Computed values

Calculations on HfZr2WN4 (P2/m, no. 10) with LDA yield a density of states within about 0.2 eV of the Fermi level of 0.334 states/eV per atom.